Computed values

monoclinic Cl3V (#12), sheet, 1 layer by MACE-MPA-0 (machine-learned potential) (remark: doubtful: it includes the strain energy of another functional's geometry) -> ΔHf -1.36 eV per atom
trigonal PtS3TeZr (#156) by HSE06 (remark: doubtful: it includes the strain energy of another functional's geometry) -> ΔHf -1.06 eV per atom
trigonal BGaP2 (#156) by GGA-PBEsol -> ΔHf -0.16 eV per atom
orthorhombic Fr2O4TaTl (#44) by r²SCAN+D3(BJ)-ATM -> ΔHf -2.21 eV per atom
Hf2CrIn (P4/mmm) by HSE06 (remark: doubtful: it includes the strain energy of another functional's geometry) -> ΔHf 0.11 eV per atom
hexagonal Al3Mg3RhSi2 (#189) by OFR2 (remark: doubtful: it includes the strain energy of another functional's geometry) -> ΔHf -0.33 eV per atom
orthorhombic BiCsRbTl (#44) by r²SCAN -> ΔHf -0.41 eV per atom
monoclinic CSi2Sn3 (#8) by LDA (remark: doubtful: it includes the strain energy of another functional's geometry) -> ΔHf 0.39 eV per atom
Sr2Au (Pnnm) by r²SCAN -> ΔHf -0.59 eV per atom
orthorhombic Cu2O3Si (#36) by GGA-PBEsol (remark: doubtful: it relaxed to a cell whose proportions differ from the given one's by over 8%) -> ΔHf -1.48 eV per atom
monoclinic S10SnW4 (#8), sheet, 1 layer by r²SCAN+D3(BJ) -> ΔHf -0.68 eV per atom
D019 Ir3Mo by r²SCAN -> ΔHf -0.36 eV per atom
orthorhombic Au2LaNi (#63) by r²SCAN+rVV10 -> ΔHf -0.61 eV per atom
monoclinic AlGaSe3 (#12), sheet, 1 layer by MACE-MPA-0+D3(BJ) (machine-learned potential) -> ΔHf -0.59 eV per atom
orthorhombic NbO8Sc2V (#38) by HSE06 -> ΔHf -3.11 eV per atom
orthorhombic Al2As5GaIn2 (#44) by HSE06 -> ΔHf -0.47 eV per atom
tetragonal Ga2S4Sb (#87) by rev-vdW-DF2 (remark: doubtful: it includes the strain energy of another functional's geometry) -> ΔHf -0.52 eV per atom
Sc6As2Se3S (C2) by AM05 (remark: doubtful: it includes the strain energy of another functional's geometry) -> ΔHf -1.62 eV per atom
MgZn3Hf4N8 (C2) by GGA-PBEsol (remark: doubtful: it relaxed to a cell whose proportions differ from the given one's by over 8%) -> ΔHf -1.11 eV per atom
monoclinic Al2FeLiO6 (#12) by r²SCAN (remark: not the ground state) -> ΔHf -2.36 eV per atom
tetragonal GeLa3N (#127) by PET-OMat-S (machine-learned potential) -> ΔHf -0.95 eV per atom
tetragonal BiIn3Te4 (#139) by LDA (remark: doubtful: it includes the strain energy of another functional's geometry) -> ΔHf -0.25 eV per atom
C-type O3Y2 by HSE06 -> ΔHf -3.74 eV per atom [measured: formation enthalpy -1905.3 kJ/mol, or -3.9494 eV/atom (298 K)]
orthorhombic GeO4Pb (#30) by TM -> ΔHf -1.31 eV per atom
monoclinic KRhSSe (#12) by PET-OMat-S (machine-learned potential) -> ΔHf -0.73 eV per atom
monoclinic Mo4V (#12) by r²SCAN+SOC (remark: doubtful: it includes the strain energy of another functional's geometry) -> ΔHf -0.08 eV per atom
tetragonal FeNi5Pd2 (#139) by MACE-MPA-0 (machine-learned potential) -> ΔHf -0.02 eV per atom
WSnS3Se (Imm2) by GGA-PBEsol -> ΔHf -0.46 eV per atom
monoclinic KSe4Sn2 (#8) by r²SCAN -> ΔHf -0.71 eV per atom
cubic Au4InSr (#216) by SCAN -> ΔHf -0.50 eV per atom
tetragonal AuBaMg (#129) by LDA (remark: doubtful: it includes the strain energy of another functional's geometry) -> ΔHf -0.56 eV per atom
monoclinic AlGaSSe2 (#9) by LDA (remark: doubtful: it includes the strain energy of another functional's geometry) -> ΔHf -0.76 eV per atom